An In atom (neighbours O at 2.12, 2.13, 2.15, 2.16 and 2.19 Å; H at 1.94 Å; nearest metal In at 2.98 Å; 1.94 Å from the defect) at an O vacancy holding one H (charge +1; as H on metal; the missing O was bonded to 4 In; nearest metals In at 2.1 Å, In at 2.3 Å, In at 2.5 Å, In at 2.6 Å and Ga at 3.3 Å) in amorphous indium gallium zinc oxide with an atomic ratio of In:Ga:Zn = 4:1:1 was studied in LAK ΔSCF on r2SCAN geometries (remark: not checked against measurements; a learned potential made the glass; without the cell's charged background, about 0.2 eV higher per unit of positive charge), where its ΔE_B(In 3d) with respect to the pristine-film In average equals 0.15 eV. Within HSE06 ΔSCF, an In atom (bonded to 5 O at 2.05 to 2.26 Å; 2.3 Å from the defect's centre; 1.3 Å into the amorphous InGa3Zn2O8 from the interface) at an O vacancy with added 2 F (charge 0; 0.3 Å into the amorphous HfO2 from the interface) in a stack of a-HfO2 on a-InGa3Zn2O8 (remark: atoms' shifts narrowly missed their lab check; one small model of the interface) is found to have an In 3d CLS vs. the same atom with the defect absent of 0.19 eV. An In atom (neighbours O at 2.11, 2.11, 2.12, 2.18 and 2.18 Å; nearest metal Zn at 3.02 Å; 2.19 Å from the defect) at an O vacancy (charge +2; the missing O was bonded to 2 In and 2 Zn; nearest metals Zn at 2.1 Å, In at 2.2 Å, In at 2.3 Å, Zn at 2.4 Å and Zn at 3.2 Å) in amorphous In-Ga-Zn oxide (In:Ga:Zn = 5:1:6) was studied in LAK ΔSCF on r2SCAN geometries (remark: not checked against measurements; a learned potential made the glass; without the cell's charged background, about 0.2 eV higher per unit of positive charge), where its ΔE_B(In 3d) with respect to the pristine-film In average equals 0.10 eV. Within PBEsol ΔSCF on r2SCAN geometries, the complex formed by a bismuth substitutional and an indium substitutional in Ge (at the measured lattice, charge 0, atom: In with 3 Ge at 2.53 to 2.54 Å and 1 Bi at 2.81 Å, part of the defect) (remark: such values missed their lab check, which had only other elements; one k-point can split like atoms by about 0.3 eV) is found to have an In 3d core-level binding energy shift relative to substitutional In on the Ge site in charge state -1 of 0.41 eV. Within HSE06 ΔSCF on r2SCAN geometries, an In atom (with a share of the trapped electrons; neighbours O at 2.04, 2.17, 2.22 and 2.44 Å; nearest metal Ga at 2.79 Å; 1.78 Å from the defect) at an O vacancy with one H 4.3 Å away (charge -1; as H on metal; the missing O was bonded to 1 In and 2 Ga; the metals nearest to the vacant site are Ga at 1.6 Å, Ga at 1.7 Å, In at 1.8 Å, Ga at 2.7 Å and Ga at 4.2 Å) in amorphous ternary oxide containing indium and gallium in a mole ratio of 1 to 1 (remark: not checked against measurements; a learned potential made the glass; metals trap two of the electrons, and in HSE06 such forms are almost never as stable as charge +1; without the cell's charged background, about 0.2 eV higher per unit of positive charge) is found to have a ΔE_B(In 3d) with respect to the pristine-film In average of -0.56 eV. Within r2SCAN ΔSCF, an In atom (with a share of the trapped electrons; neighbours O at 2.11, 2.17, 2.40 and 2.42 Å; nearest metal Zn at 2.57 Å; 2.39 Å from the defect) at an O vacancy holding one H (charge -1; as H on metal; the missing O was bonded to 2 In and 2 Zn; nearest metals Zn at 1.7 Å, Zn at 1.9 Å, In at 2.4 Å, Zn at 2.5 Å and Ga at 3.2 Å) in amorphous indium gallium zinc oxide with an atomic ratio of In:Ga:Zn = 3:1:1 (remark: not checked against measurements; a learned potential made the glass; it may ionize in a larger cell; metals trap two of the electrons, and in HSE06 such forms are almost never as stable as charge +1; includes a lasting rearrangement of the glass; without the cell's charged background, about 0.2 eV higher per unit of positive charge) is found to have a ΔE_B(In 3d) with respect to the pristine-film In average of -0.53 eV. Within LAK ΔSCF on r2SCAN geometries, an In atom (with a share of the trapped electrons; neighbours O at 2.08, 2.19 and 2.26 Å; nearest metal Zn at 2.62 Å; 3.16 Å from the defect) at interstitial H (charge -1; as a hydroxyl; nearest metals Zn at 2.4 Å, Zn at 2.5 Å, Zn at 2.5 Å, Zn at 2.5 Å and In at 3.1 Å) in amorphous ternary oxide containing indium and zinc in a mole ratio of 1 to 2 (remark: not checked against measurements; a learned potential made the glass; it may ionize in a larger cell; metals trap two of the electrons, and in HSE06 such forms are almost never as stable as charge +1; includes a lasting rearrangement of the glass; without the cell's charged background, about 0.2 eV higher per unit of positive charge) is found to have a ΔE_B(In 3d) with respect to the pristine-film In average of -0.53 eV. Within r2SCAN ΔSCF on HSE06 geometries, an In atom (bonded to 6 O at 2.01 to 2.48 Å; 1.6 Å from the defect's centre; 2.5 Å into the amorphous InGaZnO4 from the interface) at a Ga vacancy with added H (charge 0; 1.3 Å into the amorphous InGaZnO4 from the interface) in a stack of a-SiO2 on a-InGaZnO4 (model 2) (remark: atoms' shifts narrowly missed their lab check; one small model of the interface; includes a wider rearrangement of the stack; atoms move off their sites) is found to have an In 3d binding energy shift relative to the average inside the defect-free amorphous InGaZnO4 of 0.28 eV. Within HSE06 ΔSCF on r2SCAN geometries, an In atom (with a share of the trapped electrons; neighbours O at 2.13, 2.27, 2.31, 2.46 and 2.53 Å; nearest metal Ga at 2.64 Å; 1.68 Å from the defect) at an O vacancy (charge 0; the missing O was bonded to 2 In and 1 Ga; nearest metals Ga at 1.6 Å, In at 1.7 Å, In at 2.7 Å, In at 2.9 Å and Ga at 3.4 Å) in amorphous ternary oxide containing indium and gallium in a mole ratio of 1 to 2 (remark: not checked against measurements; a learned potential made the glass) is found to have a ΔE_B(In 3d) with respect to the pristine-film In average of -0.07 eV. Within LAK ΔSCF on r2SCAN geometries, an In atom (with a share of the trapped electrons; neighbours O at 2.25, 2.26, 2.28 and 2.28 Å; nearest metal Ga at 2.93 Å; 4.62 Å from the defect) at interstitial H (charge -1; as a hydroxyl; nearest metals Ga at 2.4 Å, In at 2.7 Å, Ga at 3.0 Å, Ga at 3.3 Å and Ga at 3.4 Å) in amorphous indium gallium zinc oxide with an atomic ratio of In:Ga:Zn = 1:4:1 (remark: not checked against measurements; a learned potential made the glass; metals trap two of the electrons, and in HSE06 such forms are almost never as stable as charge +1; includes a lasting rearrangement of the glass; without the cell's charged background, about 0.2 eV higher per unit of positive charge) is found to have a ΔE_B(In 3d) with respect to the pristine-film In average of -0.15 eV. An In atom (neighbours O at 2.11, 2.24, 2.24, 2.33 and 2.38 Å; H at 1.76 Å; nearest metal Zn at 3.13 Å; 1.76 Å from the defect) at interstitial H (charge -1; as H on metal; nearest metals In at 1.8 Å, Zn at 2.7 Å, In at 2.9 Å, In at 3.3 Å and Ga at 3.3 Å) in amorphous indium gallium zinc oxide with an atomic ratio of In:Ga:Zn = 10:1:1 was studied in HSE06 ΔSCF on r2SCAN geometries (remark: not checked against measurements; a learned potential made the glass; the structure isn't a minimum in HSE06; usually not the lowest form at this charge; without the cell's charged background, about 0.2 eV higher per unit of positive charge), where its ΔE_B(In 3d) with respect to the pristine-film In average equals -0.02 eV. Within HSE06 ΔSCF on r2SCAN geometries, the complex formed by carbon on the phosphorus site and carbon on the phosphorus site in InP (charge +2, atom: In with 1 C at 2.32 Å, 2 P at 2.62 Å and 1 In at 3.05 Å, 1.9 Å from the defect) (remark: such values missed their lab check, which had only other elements; one k-point can split like atoms by about 0.3 eV) is found to have an In 3d core-level binding energy shift from the defect-free crystal of 0.61 eV.